DFT results

(111)-oriented Mg6Ga2N surface (Fm-3m), t_film = 5.0 Å | rev-vdW-DF2 | electron work function: 4.01 eV
Zr5TiPt4Ni2 (Pm) | DFT (PBEsol) | formation energy: -0.85 eV per atom
(100)-oriented ZrPd3 surface (I4/mmm), t_film = 7.9 Å | SOGGA | calculated bandgap: 0.00 eV
(010)-oriented ordered LaGa0.5Al2.5 surface (Amm2), t_film = 16.5 Å | r2SCAN meta-GGA | average nearest-neighbour interatomic distance: 2.841 Å | slab thickness between the outermost nuclei: 16.03 Å | closest atom–atom distance: 2.705 Å
NpOS (P4/nmm) | DFT (PBEsol) (remark: doubtful) | density of electronic states g(E) within roughly 0.2 eV on either side of the Fermi level: 2.115 states/eV per atom | spin polarization around the Fermi energy: 99.93 %
(10-10)-oriented YAlSi surface (P-62m), t_film = 6.0 Å | rMS-RPBEl | density of electronic states g(E) within roughly 0.2 eV on either side of the Fermi level: 0.362 states/eV per atom
δ-Y4Zr3O12 | vdW-DF3-opt1 | direction-averaged hole mass m_h (harmonic mean): 1.098 m0
Fe6CoGe (P4/mmm) | r2SCAN meta-GGA | lattice parameter a: 4.068 Å | lattice parameter c: 5.736 Å
Pd3Cu2 (P4/mmm) | optB88-vdW | calculated bandgap: 0.00 eV
WPt3Cu2 (P4/mmm), (110) surface, 7.8 Å film | DFT (PBEsol) | calculated bandgap: 0.00 eV
(100)-oriented Rb2CrCl4 surface (I4/mmm), t_film = 9.9 Å | DFT (PBEsol) | net magnetization: 0.57 μB per atom
hexagonal Pd2Ge (P-62m) | vdW-DF2 | density of electronic states g(E) within roughly 0.4 eV on either side of the Fermi level: 0.302 states/eV per atom
Ag5Cu (Amm2), (010) surface, 7.0 Å film | DFT (PBEsol) | electron work function: 4.35 eV
BaMgS2, thin (001)-oriented layer, ~9 Å thick, indexed on the ordered crystal's axes | r2SCAN meta-GGA | calculated bandgap: 2.61 eV
AgAlO2, thin (100)-oriented layer, ≈11-Å-thick layer | DFT (PBEsol) | lattice parameter a: 5.447 Å | b lattice parameter: 8.788 Å | average nearest-neighbour interatomic distance: 1.852 Å | geometric thickness (center to center of the outermost atoms): 9.336 Å
(001)-oriented MoInO4 surface (P21/c), t_film = 3.6 Å | DFT (PBEsol) | ionization potential (IP): 4.87 eV
YScGa, thin (100)-oriented layer, thickness t ≈ 8 Å (ordered-cell indices), In substitution at the outermost Ga sites | DFT-LDA | electron work function: 4.24 eV
Ca2SnO4 (Pbam), Ba substituting for Ca, 1 in 8 | PET-OMAD-S (machine-learned potential) | substitutional energy: 1.66 eV
BaBF5 (Pmn21) | evGW@r²SCAN | calculated widest gap in the density of states around E_F: 12.47 eV | calculated electronic gap between occupied and empty levels: 12.47 eV
(10-10)-oriented La3Rh2AgIn3 surface (P-62m), t_film = 13.1 Å | r2SCAN meta-GGA | density of electronic states g(E) within roughly 0.2 eV on either side of the Fermi level: 0.614 states/eV per atom
CaBiBS4 (C2/m) | r²SCAN+D3(BJ) | cell volume per atom: 23.0 Å³/atom
TlCr5S8 (C2/m), neutral chromium vacancy (site 1 of 3), 28-atom host supercell | r2SCAN meta-GGA (remark: not the ground state) | average outward displacement of the defect's nearest neighbors: 0.069 Å | greatest distance moved by any host atom: 0.494 Å
(100)-oriented Ga4AlN3P2 surface (C2), t_film = 11.5 Å | HISS | calculated bandgap: 1.41 eV
NbW5Mo2 (C2/m) | DFT-LDA | density of electronic states g(E) within roughly 0.4 eV on either side of the Fermi level: 0.492 states/eV per atom
ZrS2Br2, neutral zirconium vacancy in a sheet, 30-atom host supercell | DFT (PBEsol) | calculated widest gap in the density of states around E_F: 1.520 eV | calculated electronic gap between occupied and empty levels: 0.261 eV
HfSe3 (P21/m), germanium-on-selenium substitution (site 1 of 3), 1 out of 24 | r2SCAN meta-GGA (remark: doubtful: it includes the strain energy of another functional's geometry) | substitutional energy: 1.99 eV
CsKZn2As2 (P-3m1) | DFT-LDA (remark: doubtful: the gap is so narrow that the bands may be crossed or inverted) | calculated bandgap: 0.13 eV
(110)-oriented PdNi3B2 surface (Fmm2), t_film = 7.5 Å | HSE06 hybrid DFT | calculated bandgap: 0.00 eV
Mn2AlB2 MAB phase (Cmmm), Sn substituting for Al, 1 in 5 | DFT (PBEsol) | lattice parameter a: 2.866 Å | b lattice parameter: 11.36 Å | lattice parameter c: 2.813 Å | mean dopant-site bond length (CN = 2): 2.428 Å | volume change per atom: 3.712 %
V2Ir3Zn (P4/mmm), aluminum-on-zinc substitution, 1 out of 4 | rev-vdW-DF2 (remark: doubtful: it includes the strain energy of another functional's geometry) | substitutional energy: -1.23 eV
V15Rh (Pm-3m), neutral antisite rhodium on the vanadium sublattice (site 2 of 4), in the rhodium-rich limit, using a cell of 32 atoms | SevenNet-l3i5 (machine-learned potential) | formation energy E_f: -1.20 eV
TaCu3Zn2 (P4/mmm), neutral zinc vacancy, 24-site supercell, all Δμ = 0 relative to the elemental phases | SG4 (remark: doubtful: it includes the strain energy of another functional's geometry) | formation energy E_f: 1.75 eV